First-principles data

crystal	case	functional	remark	BE(Si 2p3/2) relative to the Fermi edge with single-line experimental calibration [eV]	silicon 2p3/2 core-electron binding energy shift (ΔCEBE) from the same level in the substrate [eV]
Si-terminated bare CoSi₂(111) surface (outermost trilayer Si-Co-Si)	surface Si atom (bonded to 3 Co and 3 Si, and to F of the adsorbate; 0.1 Å below the adsorbate-free surface's top heavy atom) beside reacted CF3 (split into CF2 (on Co and Si) and F (on Si)), surface coverage 0.91 nm⁻²	RPBE ΔSCF on r2SCAN+rVV10 geometries	its lab check passed, but had no case like this; other products may be lower	99.82	0.32